0.50 ML O/W(110) in the (2×1) phase (3-fold hollow sites), reaction [C4H9S]* + MoCl5 → Cl* + [C4H9S]MoCl4* at a full inhibitor layer of butanethiol (bound by BuSH → C4H9S* + ½ H2; 5.3 per nm²), less one molecule per cell,, 1.70 nm² periodic slab, gas held at 10 Pa by transition-state theory on rev-vdW-DF2//r²SCAN+rVV10 (remark: not checked against measurements; each molecule is taken to wait as the bound ion; from a constrained structure, not a true saddle; the adsorbed precursor is ionized, so this holds only at about one per cell; the reference layer relaxed to a lower form; the top may be a constrained point on the way into the layer; with estimated vibrations) -> Arrhenius E_a of the reaction from the adsorbed state at 400 °C 0.65 eV, base-10 logarithm of the unimolecular rate constant from the adsorbed state in s⁻¹ at 400 °C 7.5, base-10 logarithm of the per-site forward rate in s⁻¹ at 400 °C, assuming no reverse reaction 3.8
amorphous HfO2 with 6.7×10¹⁴ OH/cm², reaction O-[C2H6ClSi]* + Hf(NMe2)4 → O-Hf(NMe2)3* + [C2H6ClSi]NMe2 (Hf(NMe2)4 = tetrakis(dimethylamido)hafnium) at a full inhibitor layer of dichlorodimethylsilane (bound by SiMe2Cl2 + H* → SiC2H6Cl* + HCl; 3.3 per nm²), 1.19 nm² periodic slab, gas held at 10 Pa by transition-state theory on HSE06-D3(BJ)//r²SCAN+rVV10 (remark: not checked against measurements; a higher saddle may lie on the way; an unconfirmed saddle; one patch of a glass that a learned potential made; with estimated vibrations) -> Arrhenius E_a of the reaction from the adsorbed state at 250 °C 1.65 eV, base-10 logarithm of the unimolecular rate constant from the adsorbed state in s⁻¹ at 250 °C -5.2, log10 of the reactive sticking coefficient at 250 °C -17.9
O-covered TiN(111) (1 ML O in the sites the next N layer would occupy), 1/3 of the O carrying H, reaction C5H13O3Si* + H2 → C5H14O3Si + H* at a full inhibitor layer of trimethoxy(propyl)silane (bound by Si(nPr)(OMe)3 + H* → SiC5H13O2* + CH4O; 1.8 per nm²), 1.62 nm² periodic slab, gas held at 10 Pa by transition-state theory on optB88-vdW//r²SCAN+rVV10 (remark: r2SCAN+rVV10 missed its lab check on layers' densities and losses) -> Arrhenius E_a of the reaction from the adsorbed state at 250 °C 2.59 eV, base-10 logarithm of the unimolecular rate constant from the adsorbed state in s⁻¹ at 250 °C -14.4, log10 of the reverse rate constant in s⁻¹ at 250 °C 1.7, E_A (Arrhenius) for volatile product desorption at 250 °C 1.37 eV, decadic logarithm of the rate constant for release of the gaseous product from the surface in s⁻¹ at 250 °C 6.4, log10 of the reactive sticking coefficient at 250 °C -26.8
amorphous SiO2 with 4.1×10¹⁴ OH/cm², reaction O-H* + RuCpEt(CO)2 → O-RuEt(CO)2* + CpH (RuCpEt(CO)2 = dicarbonyl(cyclopentadienyl)(ethyl)ruthenium) at a full inhibitor layer of bis(dimethylamino)dimethylsilane (bound by SiMe2(NMe2)2 + H* → SiC4H12N* + C2H7N; 2.1 per nm²), 1.45 nm² periodic slab, gas held at 10 Pa by transition-state theory on r²SCAN+rVV10 (remark: not checked against measurements; an unconfirmed saddle; one patch of a glass that a learned potential made; the slab has a lower form; with estimated vibrations) -> Arrhenius E_a of the reaction from the adsorbed state at 250 °C 2.22 eV, log10 of the first-order pre-exponential factor for reaction of the adsorbed species in s⁻¹ at 250 °C 12.0, base-10 logarithm of the unimolecular rate constant from the adsorbed state in s⁻¹ at 250 °C -9.4, log10 of the reverse rate constant in s⁻¹ at 250 °C 12.3, log10 of the reactive sticking coefficient at 250 °C -20.9
bare (0001) face of ruthenium, reaction Hf(NMe2)4 → C8H23HfN4* + H* (by C-H scission; Hf(NMe2)4 = tetrakis(dimethylamido)hafnium) at a full inhibitor layer of pentanenitrile (bound by BuCN → C5H8N* + ½ H2; 2.5 per nm²), 1.57 nm² periodic slab, gas held at 10 Pa by transition-state theory on r²SCAN+rVV10 (remark: not checked against measurements; with estimated vibrations) -> Arrhenius E_a of the reaction from the adsorbed state at 250 °C 0.38 eV, log10 of the first-order pre-exponential factor for reaction of the adsorbed species in s⁻¹ at 250 °C 8.6, base-10 logarithm of the unimolecular rate constant from the adsorbed state in s⁻¹ at 250 °C 5.0, log10 of the reverse rate constant in s⁻¹ at 250 °C 8.6, log10 of the reactive sticking coefficient at 250 °C -6.8